{"compound": "amorphous In-Ga-Zn oxide (In:Ga:Zn = 3:2:1)", "system": "O atom (neighbours Ga at 1.90 Å (which has 5 O), Zn at 1.93 Å (4 O), Zn at 1.97 Å (5 O), In at 2.64 Å (5 O); 2.66 Å from the defect) at an O vacancy (charge +2; the missing O was bonded to 2 In, 1 Ga and 1 Zn; nearest metals In at 2.4 Å, In at 2.5 Å, Ga at 2.6 Å, Zn at 2.9 Å and Zn at 3.0 Å), 1 eV broadening, energy scale calibrated to ZnO's measured peak", "method": "LAK with a full core hole on r²SCAN geometries", "remark": "such values missed their lab check; a learned potential made the glass", "O K-edge onset energy (σ = 0.25 Mb) [eV]": 531.88, "E_centroid (O K-edge XAS, 528–548 eV) [eV]": 538.62, "O K-edge XAS peak position (1st of 3 peaks) [eV]": 534.7, "energy of the 2nd of 3 maxima in the oxygen K-edge X-ray absorption spectrum [eV]": 538.1, "photon energy at the 3rd of 3 O K-edge absorption maxima [eV]": 540.5}
{"compound": "indium zinc oxide (amorphous, 1 In per 2 Zn)", "system": "O atom (neighbours In at 2.11 Å (which has 5 O), In at 2.14 Å (6 O), In at 2.14 Å (6 O), In at 2.27 Å (5 O)), pristine, quenched model 2, 1 eV broadening, energies calibrated against the measured ZnO peak", "method": "r²SCAN with half a core hole", "remark": "such values missed their lab check; a learned potential made the glass", "O K-edge onset energy (σ = 0.25 Mb) [eV]": 531.69, "E_centroid (O K-edge XAS, 528–548 eV) [eV]": 538.71, "O K-edge XAS peak position (1st of 3 peaks) [eV]": 533.8, "energy of the 2nd of 3 maxima in the oxygen K-edge X-ray absorption spectrum [eV]": 541.1, "photon energy at the 3rd of 3 O K-edge absorption maxima [eV]": 547.0}